[r2SCAN with HSE06 band edges + a polaron self-interaction correction] zinc-blende AlAs in F-43m, Ag on Al's site, with the pure elements as reservoirs (remark: not checked against measurements): midgap formation energy = 2.88 eV, lowest-formation-energy charge state at midgap = -1 e
[DFT-PBEsol] nickel-doped Hf0.5Zr0.5O2 in the polar Pca2_1 phase, Ni on 6.25% of cation sites with compensating V_O on 3.12% of O sites, σ = 0, single SQS configuration, Hf15Zr15Ni2O62 (remark: not checked against measurements): mean high-frequency relative permittivity = 5.37
[PBEsol + Boltzmann transport] C15 ZrMo2 in Fd-3m (remark: the same calculation in r2SCAN missed its lab check): carrier mean free path of the electrons at 295 K, as the ρλ product over the electron-phonon resistivity = 9.13 nm, current-weighted electron MFP at 295 K = 9.91 nm
[rev-vdW-DF2] elementary step Al(CH3)ClF* → Al(CH3)Cl* + F* at the Al/Ir-terminated (110) surface of IrAl: transition-state Al–F bond length for the bond being broken = 4.01 angstrom, imaginary frequency of the transition state (magnitude, rigid slab) = 20 cm-1, net adsorbate charge at the transition state from Bader analysis = -0.22 e, ΔE_ZPE‡ for the forward reaction = -0.04 eV
[DFT-r2SCAN] Ga-Zn-O in the amorphous phase (Ga:Zn at. ratio 1:1), O atom (neighbours Ga at 1.93 Å (which has 4 O), Ga at 1.97 Å (5 O), Zn at 2.04 Å (5 O), Zn at 2.04 Å (4 O); 2.94 Å from the defect) at an O vacancy holding one H (charge +1; as H on metal; the missing O was bonded to 2 Ga and 2 Zn; nearest metals Zn at 1.8 Å, Zn at 2.0 Å, Ga at 2.5 Å, Zn at 3.0 Å and Ga at 3.0 Å) (remark: not checked against measurements; a learned potential made the glass; without the cell's charged background, about 0.2 eV higher per unit of positive charge; with the core hole its sign may differ): ΔE_B(O 1s, initial state) with respect to the pristine-film O average = 0.40 eV, initial-state contribution to the O 1s binding energy shift, referenced to the same atom with no defect present = 0.26 eV
[r2SCAN+rVV10 with HSE06 band edges] wurtzite cadmium selenide, substitutional antimony on the selenium site (SbSe) (remark: a further charge may be stable; this method missed its lab check): lowest value of q among the stable charge states = -1 e
[binary-encounter-Bethe (BEB) theory on Hartree-Fock orbitals with an ωB97M-V threshold] gaseous hmds, name: bis(trimethylsilyl)aminyl radical (remark: not checked against measurements): incident electron energy at maximum ionization cross section = 73 eV
[ωB97X-D3(BJ)] gaseous Ru(CO)(NH3)⁻, doublet, anion of: ammine(carbonyl)ruthenium: Ru partial atomic charge (Hirshfeld) = -0.48 e, charge on the carbonyl ligand from Hirshfeld population analysis = -0.51 e, sum of Hirshfeld atomic charges over the NH3 ligand = -0.01 e, Hirshfeld spin population on the Ru atom = 1.19, Hirshfeld spin density on the CO ligand = -0.08, Hirshfeld spin population on the NH3 ligand = -0.12
[DFT-r2SCAN] InGaZnO4 (amorphous, low density, 5.24 g/cm³), Ga atom (bonded to 4 O; 3.36 Å from the defect) at interstitial H (charge -1; as H on metal; nearest metals Zn at 1.6 Å, Zn at 1.8 Å, Zn at 3.3 Å, Ga at 3.4 Å and Ga at 3.7 Å) (remark: such values missed their lab check; a learned potential made the glass; usually not the lowest form at this charge): C_Q(⁷¹Ga) = 9.0 MHz, quadrupolar asymmetry parameter η_Q = 0.78
[ωB97X-D3(BJ)] gaseous SnCl2(NMe3)⁺, doublet, cation of: dichloro(trimethylamine)tin: Sn–Cl distance (center to ligand) = 2.287 angstrom, R_Sn–N = 2.227 angstrom, θ_Cl-Sn-Cl = 112 deg, Cl–Sn–N interatomic angle = 100 deg
[DFT (LDA)] 1L-SnSe in the SnS-type phase, biaxial strain: -1%, starting geometry for relaxation: polar (remark: not checked against measurements; it has no polar well): length of the armchair lattice vector = 4.155 angstrom, lattice period along the zigzag axis = 4.156 angstrom, distance between the top and bottom atomic planes = 2.73 angstrom, in-plane polar displacement of the cations along the armchair (AC) direction = -0.002 angstrom, normal component of the 2D stress tensor along armchair (tension-positive convention) = -0.96 N/m, 2D stress σ along the zigzag direction (σ > 0 for tension) = -0.95 N/m
[DFT-r2SCAN] (411) twin in C11b-type WSi2 (remark: not checked against measurements): grain boundary energy = 2.009 J/m², ΔV/A = 0.22 angstrom
[DFT-r2SCAN] amorphous Ga2O3, Ga atom (neighbours O at 1.84, 1.86, 1.93, 1.99 and 2.02 Å; nearest metal Ga at 2.80 Å; 3.08 Å from the defect) at interstitial H (charge 0; as unbonded H; nearest metals Ga at 2.4 Å, Ga at 2.7 Å, Ga at 2.8 Å, Ga at 2.9 Å and Ga at 3.0 Å) (remark: a learned potential made the glass; this form is never the stable one in HSE06): s-channel spin population in the atom's projector augmented-wave sphere = -0.001 electrons, p-orbital spin population in the atom's PAW sphere = -0.001 electrons, d-orbital spin population in the atom's PAW sphere = 0.000 electrons
[DFT-PBEsol] O-deficient, Sm-doped monoclinic ZrO2 (P21/c), 12.5% of cation sites holding Sm and 3.12% of O sites empty for charge neutrality, σ = 0, single SQS configuration, Zr28Sm4O62 (remark: not checked against measurements; a more distorted form of the stress-free polar phase is lower): total energy difference with respect to the polar Pca2_1 polymorph = -35.0 meV per formula unit
[DFT-r2SCAN] an extra Mg atom in hydrogenated amorphous silicon nitride (SiN:H) with 20% H, charge 0, mean over cells (remark: not checked against measurements; the glass is a bond-switching model; the guest binds to a flaw of the glass in some cells; a lower path may be missing): overall barrier to travel 10 Å from the most stable position = 3.02 eV
[DFT-r2SCAN] O at the coincidence interface of Cu(111) with O-terminated α-quartz SiO2(0001), most open Cu site substituted (one solute per 0.66 nm²), 4:1 commensurate cells, misorientation 0°, SiO2 strains 2.8% and 2.8% (remark: not checked against measurements; an idealized interface, with no sites tried inside the SiO2; the solute relaxes over 1 Å off that site): segregation energy relative to an interstitial site in bulk Cu (negative = favorable segregation) = 0.44 eV